Calculated properties

According to r2SCAN meta-GGA, Sn2Pb3Ge5 [R3m, #160] has a D(E_F) of 0.078 states/eV per atom.